Simulation summary

low-density non-crystalline InGaZnO₄ (mass density 5.53 g/cm³), O atom (neighbours Ga at 1.79 Å (which has 4 O), Zn at 2.02 Å (4 O), In at 2.10 Å (6 O)), no defects, quench #8, broadening = 1 eV, energy calibrated to expt. ZnO peak; r²SCAN with half a core hole (remark: not checked against measurements; a learned potential made the glass); absolute height of the 1st of 3 peaks in the oxygen K-edge absorption spectrum 1.01 Mb; maximum cross-section σ_max of O K-edge absorption peak 2 of 3 0.99 Mb; O K-edge XAS peak height (absolute cross section, 3rd of 3 peaks) 0.46 Mb
amorphous In-Ga oxide (In:Ga = 1:2), O atom (neighbours Ga at 1.88 Å (which has 5 O), Ga at 2.08 Å (5 O), In at 2.17 Å (5 O), In at 2.34 Å (5 O); 1.56 Å from the defect) at an O vacancy (charge +2; the missing O was bonded to 2 In and 1 Ga; nearest metals Ga at 2.0 Å, In at 2.1 Å, In at 2.5 Å, In at 3.0 Å and In at 3.2 Å), 1 eV broadening, energy scale calibrated to ZnO's measured peak; LAK with a full core hole on r²SCAN geometries (remark: not checked against measurements; a learned potential made the glass); absolute height of the 1st of 3 peaks in the oxygen K-edge absorption spectrum 1.29 Mb; maximum cross-section σ_max of O K-edge absorption peak 2 of 3 0.71 Mb; O K-edge XAS peak height (absolute cross section, 3rd of 3 peaks) 0.36 Mb